Ba3 Ca1 Sn3 (Cmcm), 119Sn Mössbauer spectrum
functional: r²SCAN
average Mössbauer isomer shift (IS) referenced to CaSnO<sub>3</sub> or SnO<sub>2</sub>: 1.99 mm/s

NiScF6 (R-3)
functional: HSE
largest absolute integrated magnetization in any Ni atomic sphere: 2.33 Bohr magnetons

S3 Sn1 Sr1 (Pnma), 119Sn Mössbauer spectrum
functional: r²SCAN
isomer shift at Sn nuclei (CaSnO<sub>3</sub> or SnO<sub>2</sub> standard): 1.17 mm/s
quadrupole splitting ΔE<sub>Q</sub> of Sn: 0.61 mm/s
V<sub>zz</sub>(Sn): -6.99 ×10²¹ V/m²
η of the EFG at Sn: 0.60

Na2Pb3ThS6 (C2/m)
functional: r²SCAN+rVV10
energy above the hull (EAH): 8 meV/atom
atomization energy per atom: 4.32 eV per atom
mass per unit volume: 6.01 g/cm³
heat of formation with spin-orbit effects included: -1.219 eV per atom